Computed values

* zinc-blende gallium arsenide, C_{As}-V_{As} complex, net spin 0 μB at charge +2 and 1 μB at charge +1: HSE06 (remark: one charge is never the lowest (negative U); such values missed their lab check) Franck–Condon energy EFC in final charge state +2, from the ground-state geometry of initial charge state +1 0.56 eV, SHR in charge state +2, from the geometry of charge state +1 44, effective vibrational energy ħΩ of the charge +2 state along the +2/+1 configuration coordinate 13 meV, Franck–Condon energy EFC in final charge state +1, from the ground-state geometry of initial charge state +2 0.35 eV, SHR in charge state +1, from the geometry of charge state +2 30, effective vibrational energy ħΩ of the charge +1 state along the +2/+1 configuration coordinate 11 meV